Calculated properties

Crystal	Symmetry	Method	Result
CuPd₅Sn₂	No. 55	GGA-PBEsol	volumetric mass density 11.25 g cm⁻³; decomposition energy (negative if stable) 7 meV per atom; DOS at EF 0.37 per eV per atom
BaS₂SeZr	No. 127	r2SCAN meta-GGA	ε_elec from r2SCAN 9.01